Crystal  Space group  System  Theory  Result
scheelite-type lithium scandium tetrafluoride  -  (001) face, 12.5 Å thick layer  HSE12s  conduction band minimum below the vacuum level 2.2 eV
Mo3RbSe3  P63/m, no. 176  (0001) face, 4.5 Å thick layer  HLE16  calculated Eg 0.2 eV